First-principles data

barium ruthenium cobalt oxide (BaRuCoO₅) in C2/c, monoclinic, neutral vacancy on the barium sublattice, 32-atom cell, from the pure elements by r²SCAN (remark: doubtful) => energy of formation 8.25 eV
wolframite-type magnesium wolframate in P2/c, monoclinic, lanthanum-for-tungsten substitution, 1 in 8 by r²SCAN+rVV10 => energy of substitution 5.27 eV
SrCa₂Ga₂ intermetallic in I4/mmm, tetragonal, tantalum-for-strontium substitution, 1 in 5 by GGA-PBEsol => DOS within ~0.4 eV of EF 0.754 states/eV per atom
silver gallium ditelluride in R3m, rhombohedral, (112̄0) face, 4.4 Å film by HSE => calculated Eg (direct) 2.700 eV [observed: bulk AgGaTe2 (chalcopyrite, I-42d): band gap = 1.31 eV (300 K, direct)]
TiW intermetallic in Cmme, orthorhombic by BEEF-vdW (remark: doubtful: it includes the strain energy of another functional's geometry) => formation enthalpy 0.03 eV/atom
Mo₄ReS₈Se₂ in Cm, monoclinic, two-dimensional (2D) nanosheet, 1 layer by r²SCAN+D3(BJ) => average nearest-neighbor distance 2.403 Å, height difference Δz between the highest and lowest atoms 3.283 Å, cell length a 5.573 Å, unit-cell edge length b 16.10 Å
ordered Cd₀.₅Zn₀.₅O in Cmmm, orthorhombic, indium-for-cadmium substitution, 1 in 8 by SevenNet-0 (machine-learned potential) => energy of substitution -0.79 eV
2H-SnS2 in P-3m1, N substituting for S, 1 in 18 by r²SCAN+D3(BJ) => cell spin magnetic moment 0.999 μB